Calculated properties

PBE+D3(BJ) predicts that Cl substituting for Te (6-fold site) in rhombohedral Sb2Te3 (space group R-3m) (1 in 21) has a cell length a of 4.294 angstrom, a lattice constant c of 29.75 angstrom, an average nearest-neighbor distance at the 6-coordinate dopant site of 3.168 angstrom and a volumetric strain based on volume per atom of -0.371 %.
DFT-r2SCAN gives a free-standing 2D crystal of Sb₄Se₃Te₃ a conduction band minimum below the vacuum level of 4.76 eV.
DFT-r2SCAN predicts that rock-salt HfN has a density of states within about 0.4 eV of the Fermi energy of 0.284 states/eV per atom.
DFT-r2SCAN gives a neutral O vacancy (site 1 of 2) in SiO2 (space group P213) (24-atom cell, Si-rich) a ΔE_f of 1.12 eV.